Calculated properties

SevenNet-0 (machine-learned potential) predicts that Ag3Zn3CdSn (space group Pmm2) has a lowest optical phonon at the zone centre (negative if imaginary) of 18.14 cm⁻¹.

PET-OMat-S (machine-learned potential) gives TaVS5 (space group I4mm) a lowest optical phonon at the zone centre (negative if imaginary) of -107.2 cm⁻¹.

DFT-PBE predicts that SrCaRu2O6 (space group I-42m) has a lowest optical phonon at the zone centre (negative if imaginary) of -152.4 cm⁻¹.

PET-OMAD-S (machine-learned potential) predicts that half-Heusler LiInSn (space group F-43m) has a lowest optical phonon at the zone centre (negative if imaginary) of 148.1 cm⁻¹.

DFT-r2SCAN gives a two-dimensional structure of MgBr2 a lowest optical phonon at the zone centre (negative if imaginary) of 94.34 cm⁻¹.

DFT (LDA) predicts that Si3CSn2 (space group P3m1) has a lowest optical phonon at the zone centre (negative if imaginary) of 56.55 cm⁻¹.

DFT-PBE gives Al2InN3 (space group Immm) (on the lattice of Sc2InN3) a lowest optical phonon at the zone centre (negative if imaginary) of -289.1 cm⁻¹.

DFT-PBEsol gives Au3Zn (space group Pm-3m) (on the lattice of Au3Cd) a lowest optical phonon at the zone centre (negative if imaginary) of 47.62 cm⁻¹.

PET-OMAD-S (machine-learned potential) predicts that In3GaSb4 (space group R3m) has a lowest optical phonon at the zone centre (negative if imaginary) of 28.84 cm⁻¹.

DFT-PBE gives In2AsP (space group P-4m2) a lowest optical phonon at the zone centre (negative if imaginary) of 57.46 cm⁻¹.

PET-OMat-S (machine-learned potential) gives IrPdGe2 (space group P21) a lowest optical phonon at the zone centre (negative if imaginary) of 65.20 cm⁻¹.

DFT-PBE gives RuCuAl (space group F-43m) (+3% biaxial strain in the (111) plane) a lowest optical phonon at the zone centre (negative if imaginary) of 203.7 cm⁻¹.

PET-OMat-S (machine-learned potential) gives ZnFeC2O6 (space group R-3) a lowest optical phonon at the zone centre (negative if imaginary) of 161.2 cm⁻¹.

DFT-PBE predicts that zinc-blende ZnS (-1.6% uniaxial strain along [001]) has a lowest optical phonon at the zone centre (negative if imaginary) of 262.1 cm⁻¹.

CHGNet 0.3.0 (machine-learned potential) gives Ruddlesden-Popper Sr2ZrO4 (space group I4/mmm) a lowest optical phonon at the zone centre (negative if imaginary) of -136.6 cm⁻¹.

SevenNet-0 (machine-learned potential) gives Ca2TiBiO6 (space group Fm-3m) a lowest optical phonon at the zone centre (negative if imaginary) of -226.6 cm⁻¹.

rev-vdW-DF2 gives GeO (space group P4/nmm) (at 1.5 GPa) a lowest optical phonon at the zone centre (negative if imaginary) of 116.8 cm⁻¹.

DFT-PBE gives WMoO6 (space group Pmm2) a lowest optical phonon at the zone centre (negative if imaginary) of -307.3 cm⁻¹.

SevenNet-l3i5 (machine-learned potential) predicts that Fe2CoAu (space group P4/mmm) (remark: doubtful: it relaxed to a cell whose proportions differ from the given one's by over 8%) has a lowest optical phonon at the zone centre (negative if imaginary) of 108.5 cm⁻¹.

Experiment gives RbBr (Fm-3m) a refractive index of 1.53 (at 1550 nm). Experiment gives RbBr (NaCl type, Fm-3m) an electronic permittivity of 2.34. DFT-PBE predicts that RbBr (space group P63/mmc) has a lowest optical phonon at the zone centre (negative if imaginary) of 33.76 cm⁻¹, a mean electronic relative permittivity of 2.128, a long-wavelength refractive index (mean over directions) of 1.459 and a birefringence (extraordinary less ordinary index) of 0.044.

DFT-PBEsol predicts that AlGaP2 (space group P-4m2) (-2.25% uniaxial strain along [110]) has a lowest optical phonon at the zone centre (negative if imaginary) of 114.2 cm⁻¹.

DFT-PBE gives TaNb2AsO10 (space group Amm2) a lowest optical phonon at the zone centre (negative if imaginary) of 60.12 cm⁻¹.

PET-OMat-S (machine-learned potential) gives Na2MnCoAs2 (space group P-4m2) a lowest optical phonon at the zone centre (negative if imaginary) of 107.9 cm⁻¹.

DFT-PBE predicts that PbWO4 (space group I41/amd) has a lowest optical phonon at the zone centre (negative if imaginary) of 48.36 cm⁻¹.